Computed values

Crystal  Symmetry  System  Theory  Remark  Result  experimental value
In (indium metal)  I4/mmm, No. 139  Pb_{In} defect, substitution level 1/27  r2SCAN meta-GGA  -  energy of substitution 0.03 eV  -
La-In compound LaIn3  Pm-3m, No. 221  (111) slab, film thickness 8.2 Å  PBEsol+D3(BJ)  doubtful: it includes the strain energy of another functional's geometry  γ_surf 1.26 J m⁻²  -
Sr4Sb4BiP3  I4mm, No. 107  -  MACE-MPA-0 (machine-learned potential)  -  atomic volume 31.4 Å^3/atom  -
NiAs-type CrTe  P63/mmc  (11-20) surface, 6.1 Å film  DFT (PBEsol)  -  magnetic moment 1.82 μ_B/atom  -
orthorhombic chromium monoarsenide(100)  -  film thickness 8.4 Å  DFT-LDA  doubtful: it includes the strain energy of another functional's geometry  γ_surf 2.09 J m⁻²  -
NbW2MoSe8 (niobium tungsten molybdenum selenide)  Pmm2, No. 25  neutral V_{W} defect (site 2 of 2), simulation box of 24 atoms  PBE+D3(BJ)  -  density of states within about 0.4 eV of the Fermi energy 0.636 states/eV per atom  -
MnP-type tungsten monophosphide  -  -  rSCAN  doubtful: it includes the strain energy of another functional's geometry  E_form -0.41 eV atom⁻¹  -
wurtzite aluminium nitride(10-10)  P63mc, No. 186  film thickness 5.4 Å  PBEsol+D3(BJ)  -  ionization energy 5.73 eV  AlN (P63mc): ionisation energy 9.5 eV (air-exposed epitaxial film, unchanged after sputter and anneal, synchrotron ARUPS)